The (010) surface of RhPtGe2 (space group Pmn21) (11.1 Å film) was studied in DFT (r2SCAN), where its workfunction equals 4.8 eV. In the lab, RuO2 (P42/mnm) shows a work function of 5.1 eV. A (110)-oriented surface of rutile ruthenia (t_film = 12.6 Å) was studied in DFT (PBEsol), where its workfunction equals 5.4 eV. The (10-10) surface of IrCu3 (space group P63/mmc) (9.0 Å film) was studied in optB88-vdW, where its workfunction equals 5.1 eV. The (11-20) surface of MgLaPdAg (space group R3m) (9.3 Å film) was studied in DFT (PBEsol), where its workfunction equals 3.6 eV. The (010) surface of ZrCuGa (space group Pnma) (4.1 Å film) was studied in DFT (LDA), where its workfunction equals 4.6 eV. Within hybrid DFT (HSE06), a neutral Te-on-Ga antisite (site 5 of 5) in a sheet of InGa5Te3Se3 (36-atom cell) (remark: doubtful) is found to have a workfunction of 5.0 eV. A (100)-oriented surface of Ni2GaGe2 (space group Pmmn) (t_film = 8.0 Å) was studied in HISS+SOC (remark: doubtful), where its workfunction equals 4.8 eV. Within hybrid DFT (HSE06), a (010)-oriented surface of La3PSe2 (space group C2/m) (t_film = 19.1 Å) is found to have a workfunction of 2.4 eV. The (110) surface of Ta5W4Pd (space group P4/mmm) (9.1 Å film) was studied in hybrid DFT (HSE06), where its workfunction equals 4.8 eV. As measured, Ir (A1 (fcc), Fm-3m) has a work function of 5.03 eV (thermionic emission). A (0001)-oriented surface of Ir (iridium) (space group P63/mmc) (t_film = 4.4 Å) was studied in DFT (PBEsol), where its workfunction equals 5.5 eV. A (010)-oriented surface of Hf2NiGe2 (space group C2/m) (t_film = 5.9 Å) was studied in hybrid DFT (HSE06), where its workfunction equals 4.3 eV. A (100)-oriented surface of Au4Sn2Bi3 (space group C2/m) (t_film = 11.8 Å) was studied in DFT (PBEsol), where its workfunction equals 4.2 eV.